DFT results

[rVV10] LHO pyrochlore: volume = 14.6 Å³/atom